Calculated properties

## MgZn2S3 (space group P6_3mc), neutral magnesium self-interstitial, 36-atom host supercell, chemical potentials taken from the elemental phases
PBEsol+D3(BJ) results
remark: doubtful: it includes the strain energy of another functional's geometry
formation energy: 1.64 eV

## TaPt2 (space group Immm), neutral tantalum vacancy, Ta-rich limit, 27-atom supercell
r²SCAN results
formation energy: 3.51 eV

## Si2GeSn (space group P-3m1), neutral silicon vacancy (next to 1 Ge and 3 Sn), 32-atom host supercell, chemical potentials taken from the elemental phases
PBEsol results
formation energy: 1.21 eV

## V2W (space group I4/mmm), neutral oxygen interstitial defect, V-rich limit, 27-atom supercell
r²SCAN results
formation energy: -2.98 eV

## LaY2Cu2Al7 (space group C2/m), neutral aluminum vacancy (7-fold site), 36-atom host supercell, chemical potentials taken from the elemental phases
vdW-DF results
remark: doubtful: it includes the strain energy of another functional's geometry
formation energy: 1.88 eV

## TaNbP2 (space group Pc), neutral tantalum-on-phosphorus antisite (site 2 of 2), 32-atom host supercell, chemical potentials taken from the elemental phases
PET-MAD-S 1.6 (machine-learned potential) results
formation energy: 5.31 eV

## AuCuIn2Sn4 (space group P3m1), neutral tin vacancy (next to 3 Au and 3 Cu), 32-atom host supercell, chemical potentials taken from the elemental phases
SCAN+rVV10 results
remark: doubtful: it includes the strain energy of another functional's geometry
formation energy: 1.35 eV

## Rb2VF4 (space group I4/mmm), neutral fluorine vacancy (next to 1 V), 28-atom host supercell, chemical potentials taken from the elemental phases
r2SCAN+rVV10 results
formation energy: 6.44 eV

## AgGaBr2I2 (space group P1), neutral silver vacancy, 30-atom host supercell, chemical potentials taken from the elemental phases
HSE06 results
remark: doubtful: it includes the strain energy of another functional's geometry
formation energy: 1.98 eV

## Ni3AgIn2 (space group P-6m2), neutral nickel vacancy, 36-atom host supercell, chemical potentials taken from the elemental phases
PBEsol results
formation energy: 1.03 eV

## PdAg3 (space group Pmmn), neutral silver vacancy (site 1 of 2), Pd-rich limit, 32-atom supercell
r²SCAN results
formation energy: 1.02 eV

## TiTaCu2Ge4 (space group P4mm), neutral tantalum-on-copper antisite, 32-atom host supercell, chemical potentials taken from the elemental phases
HSE06 results
remark: doubtful: it includes the strain energy of another functional's geometry
formation energy: 1.45 eV

## SrLaCu2As2 (space group P-3m1), neutral xenon interstitial defect, 24-atom host supercell, chemical potentials taken from the elemental phases
r2SCAN+SOC results
remark: doubtful: it includes the strain energy of another functional's geometry
formation energy: 7.07 eV

## CdZn3S2Te2 (space group P3m1), neutral zinc vacancy (next to 4 Te), 32-atom host supercell, chemical potentials taken from the elemental phases
r2SCAN+SOC results
remark: doubtful
formation energy: 2.06 eV

## Zn2Ga (space group I4/mmm), neutral zinc-on-gallium antisite, Ga-rich limit, 27-atom supercell
PBEsol results
formation energy: -0.19 eV

## MgBe2N2 (space group P-3m1), neutral N vacancy, 45-atom cell, from the pure elements
PBEsol+D3(BJ) results
remark: doubtful: it includes the strain energy of another functional's geometry
formation energy: 6.40 eV

## YCd2BiO6 (space group R3), neutral cadmium vacancy (site 2 of 2), 30-atom host supercell, chemical potentials taken from the elemental phases
MACE-MPA-0 (machine-learned potential) results
formation energy: 4.68 eV

## Zr3Ti2Ir3 (space group P6_3/mcm), neutral iridium vacancy, 32-atom host supercell, chemical potentials taken from the elemental phases
r2SCAN+SOC results
remark: doubtful: it includes the strain energy of another functional's geometry
formation energy: 3.78 eV

## Ba3Ti2S7 (space group I4/mmm), neutral barium vacancy (9-fold site), 24-atom host supercell, chemical potentials taken from the elemental phases
vdW-DF3-opt2 results
remark: doubtful: it includes the strain energy of another functional's geometry
formation energy: 6.77 eV

## MgPb2SSe2 (space group P3m1), neutral lead-on-sulfur antisite, 24-atom host supercell, chemical potentials taken from the elemental phases
r²SCAN results
formation energy: 3.86 eV

## Hf8C4N3 (space group C2/m), neutral oxygen interstitial defect, 30-atom host supercell, chemical potentials taken from the elemental phases
MACE-MPA-0 (machine-learned potential) results
formation energy: -5.24 eV

## Ca2RhPt3Sn4 (space group P-4m2), neutral Pt vacancy (4-fold site), 30-atom cell, from the pure elements
r2SCAN+D3(BJ)+SOC results
remark: doubtful: it includes the strain energy of another functional's geometry
formation energy: 1.42 eV

## KMgCl3 (space group P4/mbm), neutral chlorine vacancy (4-fold site), 40-atom host supercell, chemical potentials taken from the elemental phases
LDA results
remark: doubtful: it includes the strain energy of another functional's geometry
formation energy: 5.06 eV

## GeSi13 (space group P1), neutral silicon vacancy (site 3 of 7), Ge-rich limit, 42-atom supercell
PBEsol results
formation energy: 3.31 eV